One impact of a neutral 25 eV Kr atom on dimerized Si(100) (2×1) with a single H chemisorbed on every dimer atom (incident along the normal, aimed at a point 0.1 Å from the highest Si atom, on a line that passes 0.58 Å from H 1.4 Å above the top and 0.10 Å from Si at the top, slab at 0 K, depths below the host's highest atom, negative above it) was studied in r2SCAN molecular dynamics (remark: one trajectory, not a mean), where its nearest-neighbor distance of the projectile at t = 48.9 fs equals 1.86 Å, its nearest-neighbor distance of the projectile at t = 66.6 fs equals 2.61 Å, its nearest-neighbor distance of the projectile at t = 148 fs equals 2.91 Å, its nearest-neighbor distance of the projectile at t = 268.8 fs equals 2.49 Å, its nearest-neighbor distance of the projectile at t = 322.9 fs equals 2.38 Å and its nearest-neighbor distance of the projectile at t = 395.4 fs equals 3.43 Å.